Computed values

When an isolated pair of neutral Be and Cs atoms (lowest electronic state found, head-on collision, by centre-of-mass energy) is calculated with scalar-relativistic ωB97M-V (remark: not checked against measurements), the minimum approach distance at an energy of 1000 eV is 0.3839 angstrom and the minimum approach distance at an energy of 3000 eV is 0.2379 angstrom.